Simulation summary

Task: estimate the r2SCAN, with a whole hole result for Ag2 B1 Ga1 S4 (I-4, no. 82) (element: S, hole: whole).
Answer: first-inflection energy of the sulfur K absorption edge with a full 1s core hole 2471.8 eV, position of the lowest-energy peak in the sulfur K-edge X-ray absorption spectrum calculated with a full 1s core hole 2474.0 eV, X-ray absorption cross section at the first maximum of the sulfur K edge in the full-core-hole approximation 0.150 Mb and S K-edge XAS energy at maximum intensity, E_max (FCH) 2474.0 eV